First-principles data

## strontium platinum germanide (SrPt4Ge12) (Im-3, no. 204), aluminum atom occupying a germanium lattice site (Al_Ge), 1-in-24 replacement
r²SCAN results
lattice parameter a: 8.689 Å
avg. dopant–NN distance (4 neighbors): 2.600 Å
atomic volume change ΔΩ/Ω0: 0.199 %

## SrLaScSnO6 (R3, no. 146)
HSE06 results
lattice parameter a: 5.754 Å
unit-cell edge length c: 13.95 Å
mass density: 6.057 g/cc
⟨dNN⟩: 2.134 Å
mean separation ⟨d⟩ between lanthanum and its 6 closest neighbors: 2.545 Å
mean separation ⟨d⟩ between scandium and its 6 closest neighbors: 2.095 Å

## niobium selenide (Nb5Se4) (I4/m, no. 87), ruthenium atom occupying a niobium lattice site (Ru_Nb) (7-fold site), 1-in-15 replacement
r²SCAN results
lattice parameter a: 9.886 Å
unit-cell edge length c: 3.473 Å
avg. dopant–NN distance (7 neighbors): 2.683 Å
atomic volume change ΔΩ/Ω0: -0.487 %

## Nb2WMo4 intermetallic (Fmm2, no. 42)
r²SCAN results
lattice parameter a: 3.186 Å
b-axis lattice constant: 4.521 Å
unit-cell edge length c: 31.60 Å
mass density: 11.00 g/cc
⟨dNN⟩: 2.734 Å
smallest interatomic separation: 2.705 Å